Simulation summary

a-InGaZnO4 model prepared by cooling at 270 K/ps, O atom (bonded to 2 In and 2 Zn; 2.52 Å from the defect) at an O vacancy holding one H (charge +1; as H on metal; the missing O was bonded to 2 In, 1 Ga and 1 Zn; nearest metals Ga at 1.8 Å, Zn at 2.2 Å, In at 2.6 Å, In at 2.8 Å and Ga at 3.3 Å)
functional: r²SCAN
remark: not checked against measurements; a learned potential made the glass; without the cell's charged background, about 0.2 eV higher per unit of positive charge; with the core hole its sign may differ
initial-state O 1s core-level binding energy shift relative to the O average in the defect-free film: -0.16 eV
initial-state ΔBE(O 1s) vs. the same atom without the defect: 0.41 eV